DFT results

Task: estimate the r2SCAN+rVV10 result for the reaction ZrCp(NMe2)3 → C11H22N3Zr* + H* (by C-H scission; ZrCp(NMe2)3 = (cyclopentadienyl)tris(dimethylamido)zirconium) at a full inhibitor layer of (dimethylamino)trimethylsilane (bound by SiMe3(NMe2) → SiC5H14N* + ½ H2; 2.0 per nm²) on pristine W(110) (A = 1.48 nm² per cell) (remark: not checked against measurements; a product has no bond to the surface, and might desorb).
Answer: energy change of reaction from isolated reactants to adsorbed products 0.12 eV

Q: What does transition-state theory on HSE06-D3(BJ)//r2SCAN+rVV10 give for bis(ethylbenzene)molybdenum adsorbed on (-111) facet of monoclinic HfO2 bearing 2.3 terminal and 6.9 bridging chlorine atoms per square nanometer (A = 1.31 nm² per cell) (remark: not checked against measurements; an electron probably moves on adsorption; includes the strain of a crowded layer; its electronic state is in doubt)?
A: The kB T² d ln k_des/dT for molecular desorption at 250 °C is 0.82 eV, the log10 of the molecular desorption rate constant in s⁻¹ at 150 °C is 8.2, the log10 of the molecular desorption rate constant in s⁻¹ at 250 °C is 10.1, the log10 of the molecular desorption rate constant in s⁻¹ at 350 °C is 11.4 and the log10 of the molecular desorption rate constant in s⁻¹ at 450 °C is 12.3.

Task: estimate the transition-state theory on r2SCAN+rVV10 result for H2 adsorbed on a full inhibitor layer of octylphosphonic acid (bound by OctPO3H2 → PC8H18O3* + ½ H2; 5.0 per nm²) on bare TiN(100) surface (cell footprint 1.78 nm², gas pressure set to 10 Pa) (remark: this method missed its lab check on layers' densities and losses).
Answer: lg θeq for molecular adsorption at 250 °C, with no reactions considered -8.4

Task: estimate the transition-state theory on r2SCAN+rVV10 result for the reaction O-H* + SiH2I2 → O-SiHI2* + H2 at a full inhibitor layer of (dimethylamino)trimethylsilane (bound by SiMe3(NMe2) + H* → SiC3H9* + C2H7N; 2.8 per nm²) on amorphous SiO2 with 4.1 OH per 100 Å² of surface (cell footprint 1.45 nm², gas pressure set to 10 Pa) (remark: not checked against measurements; one patch of a glass that a learned potential made; the slab has a lower form; with estimated vibrations).
Answer: log10 of the net turnover frequency in s⁻¹ at 250 °C, neglecting competing reactions -18.5, log10 of the net turnover frequency in s⁻¹ at 400 °C, neglecting competing reactions -14.6 and log10 of the net turnover frequency in s⁻¹ at 550 °C, neglecting competing reactions -12.1

Q: What does transition-state theory on r2SCAN+rVV10 give for the reaction Ru(tmm)(CO)3 → Ru(tmm)(CO)2* + CO* (Ru(tmm)(CO)3 = tricarbonyl(trimethylenemethane)ruthenium) at a full inhibitor layer of acetone (bound by acetone → C3H5O* + ½ H2; 4.4 per nm²), less one molecule per cell, on pristine Ru(0001) (cell footprint 1.57 nm², gas pressure set to 10 Pa) (remark: not checked against measurements; a lower path may exist; from a constrained structure, not a true saddle; the inhibitors move aside, over an unknown barrier; the rate leaves out the wait in a deeper state, so may be far too fast; the top may be a constrained point on the way into the layer; with estimated vibrations)?
A: The log10 of the net turnover frequency in s⁻¹ at 150 °C, neglecting competing reactions is -0.4, the log10 of the net turnover frequency in s⁻¹ at 250 °C, neglecting competing reactions is -0.5 and the log10 of the net turnover frequency in s⁻¹ at 350 °C, neglecting competing reactions is -0.5.

Task: estimate the transition-state theory on optB88-vdW//r2SCAN+rVV10 result for the reaction Ta(NtBu)(NMe2)3 → C10H26N4Ta* + H* (by C-H scission; Ta(NtBu)(NMe2)3 = (tert-butylimido)tris(dimethylamido)tantalum) at a full inhibitor layer of butanethiol (bound by BuSH → C4H9S* + ½ H2; 6.1 per nm²), less one molecule per cell, on pristine Cu(111) (cell footprint 1.48 nm², gas pressure set to 10 Pa) (remark: not checked against measurements; a product has no bond to the surface, and might desorb; a surface atom is drawn up, over an unknown barrier; an unconfirmed saddle; its electronic state is in doubt; with estimated vibrations).
Answer: log kb (base 10, backward reaction, s⁻¹) at 250 °C 2.9